First-principles data

Crystal & System & Functional & Remark & ¹¹⁵In quadrupolar coupling constant C_Q [MHz] \\
\hline
amorphous In-Zn-O with In:Zn = 1:1 & In atom (bonded to 6 O; 3.31 Å from the defect) at interstitial H (charge +1; as a hydroxyl; nearest metals In at 2.5 Å, In at 2.6 Å, In at 2.9 Å, In at 3.2 Å and Zn at 3.2 Å) & LAK on r2SCAN geometries & such values missed their lab check, which had only other elements; a learned potential made the glass; includes a lasting rearrangement of the glass; the sign means little, as η is near 1 & -86 \\